crystal  space group  system  method  remark  result
triclinic Cs3LuBrCl5  P1  -  r2SCAN meta-GGA  -  lowest zone-centre optic mode frequency (negative when imaginary) 29.80 cm^-1; ⟨ε∞⟩ 2.502; directionally averaged long-wavelength refractive index 1.582
γ-TiAl  P4/mmm  -  MACE-MPA-0 (machine-learned potential)  -  lowest zone-centre optic mode frequency (negative when imaginary) 267.6 cm^-1
cubic ordered Mg0.75Cd0.25S  P-43m  -  DFT (PBEsol)  -  lowest zone-centre optic mode frequency (negative when imaginary) 78.53 cm^-1; isotropic average of the lattice thermal conductivity tensor at 300 K 10.34 W/(m K); average lattice thermal conductivity of the isotopically pure crystal at 300 K 10.63 W/(m K)
HfZrSn  P4/nmm  -  DFT (PBEsol)  -  lowest zone-centre optic mode frequency (negative when imaginary) 77.83 cm^-1
trigonal SbGaSO6  P312  -  DFT (PBEsol)  doubtful: two programs disagree under PBEsol  lowest zone-centre optic mode frequency (negative when imaginary) -69.09 cm^-1
CN6O  Pnma  at 2 GPa  rVV10  -  lowest zone-centre optic mode frequency (negative when imaginary) 36.37 cm^-1
rhombohedral Zr2VAl3  R-3m  ε_[0001] = +1.2%, uniaxial  PET-OMat-S (machine-learned potential)  -  lowest zone-centre optic mode frequency (negative when imaginary) 112.7 cm^-1
monoclinic MgSnO3  C2/m  -  r2SCAN meta-GGA  -  lowest zone-centre optic mode frequency (negative when imaginary) 89.83 cm^-1; ⟨ε∞⟩ 3.513; directionally averaged long-wavelength refractive index 1.874
orthorhombic ordered Sn0.5Ge0.5  Pmna  ε_[010] = +1%, uniaxial  r2SCAN meta-GGA  -  lowest zone-centre optic mode frequency (negative when imaginary) 38.94 cm^-1
tetragonal HfNI  P4/nmm  -  HSE06+D3(BJ)  -  lowest zone-centre optic mode frequency (negative when imaginary) 12.61 cm^-1
hexagonal Mo2Co3Pt  P-6m2  -  DFT (PBEsol)  -  lowest zone-centre optic mode frequency (negative when imaginary) 63.07 cm^-1
tetragonal Au6Ag  P4/mmm  -  SevenNet-l3i5 (machine-learned potential)  -  lowest zone-centre optic mode frequency (negative when imaginary) 41.62 cm^-1
tetragonal PdPtAgZn  I4/mmm  -  SevenNet-0 (machine-learned potential)  -  lowest zone-centre optic mode frequency (negative when imaginary) 74.40 cm^-1
rhombohedral LaCu2Si  R-3m  -  DFT (PBEsol)  -  lowest zone-centre optic mode frequency (negative when imaginary) 111.8 cm^-1
YZrSb2  R-3m  -  DFT (PBEsol)  -  lowest zone-centre optic mode frequency (negative when imaginary) 128.1 cm^-1
MnCo2Sn  Fm-3m  -1.5% biaxial strain in the (001) plane  PET-OMat-S (machine-learned potential)  -  lowest zone-centre optic mode frequency (negative when imaginary) 198.3 cm^-1
tetragonal LaOsSi3  I4mm  -  DFT (PBEsol)  -  lowest zone-centre optic mode frequency (negative when imaginary) 121.5 cm^-1
orthorhombic ScHfNO2  I212121  -  DFT (PBEsol)  -  lowest zone-centre optic mode frequency (negative when imaginary) 66.24 cm^-1; ⟨ε∞⟩ 6.242; directionally averaged long-wavelength refractive index 2.498
tetragonal Sr2AuAg  P4/mmm  -  HISS  -  lowest zone-centre optic mode frequency (negative when imaginary) 52.25 cm^-1
hexagonal Ag3Al5  P-6m2  -  HSE06 hybrid DFT  -  lowest zone-centre optic mode frequency (negative when imaginary) 31.65 cm^-1
MgTi2Au3  P4/mmm  -  r2SCAN meta-GGA  -  lowest zone-centre optic mode frequency (negative when imaginary) 57.29 cm^-1
SiC  C2/m  -1.2% uniaxial strain along [100]  PET-OMat-S (machine-learned potential)  -  lowest zone-centre optic mode frequency (negative when imaginary) 214.8 cm^-1
hexagonal FrYO2  P63/mmc  -  PET-MAD-S 1.6 (machine-learned potential)  -  lowest zone-centre optic mode frequency (negative when imaginary) 25.09 cm^-1
orthorhombic In4NAs3  Amm2  under biaxial strain of -1.5% in the (001) plane  HSE06 hybrid DFT  -  lowest zone-centre optic mode frequency (negative when imaginary) 37.76 cm^-1